Simulation summary

Task: estimate the r²SCAN result for tetragonal YRh4B4 (P42/nmc).
Answer: density of states within about 0.4 eV of the Fermi level 0.392 states/eV per atom

Task: estimate the HSE12s result for monoclinic Zr2Ta2WC5 (C2/m).
Answer: density of states within about 0.4 eV of the Fermi level 0.227 states/eV per atom

Q: What does LDA give for neutral antisite Ni on the Ir sublattice (Ni_Ir) (next to 10 Ir and 2 Ni) in orthorhombic Ir3Ni (Pmmm) (32-atom cell)?
A: The density of states within about 0.4 eV of the Fermi level is 1.250 states/eV per atom.

Q: What does PBEsol give for anti-Th3P4-type Yb4As3?
A: The density of states within about 0.4 eV of the Fermi level is 0.605 states/eV per atom.

Task: estimate the PBEsol result for a substitutional Be impurity at the Si site (Be_Si) in gupeiite (Fe3Si) (1 in 8).
Answer: density of states within about 0.4 eV of the Fermi level 0.966 states/eV per atom, spin polarisation near the Fermi level 16.03 % and largest spin moment on one atom 2.432 μB

Task: estimate the r2SCAN+SOC result for a neutral Si vacancy (site 2 of 3) in NbTi2Si3C6 (P3m1) (48-atom cell).
Answer: density of states within about 0.4 eV of the Fermi level 0.125 states/eV per atom

Q: What does AM05 give for orthorhombic ordered Zr1.5Ti0.5TaGe2 (Amm2)?
A: The density of states within about 0.4 eV of the Fermi level is 0.511 states/eV per atom.

Task: estimate the LDA result for a neutral Si vacancy (site 5 of 5) in Ni31Si12 (P321) (43-atom cell).
Answer: density of states within about 0.4 eV of the Fermi level 0.761 states/eV per atom